Computed values

When interstitial C at the coincidence interface of Al-terminated θ-CuAl2(001) with TiN(001) (most stable site, one solute atom per 0.72 nm², matched at 1:4 surface cells, rotated by 0°, TiN strained by 0.3% and 0.3%) is calculated with r²SCAN (remark: an idealized interface, with no sites tried inside the TiN), the V_Voronoi of the C solute is 11.2 Å^3.